Formula	Symmetry	System	Theory	Computed electronic band gap [eV]
tetragonal Pd2CuIn	P4/mmm, no. 123	+1% biaxial strain in the (110) plane	r²SCAN+SOC	0.00